DFT results

At the LDA level, Pb2HgZnSe4 (Pmmm) shows a computed band gap of 0.00 eV.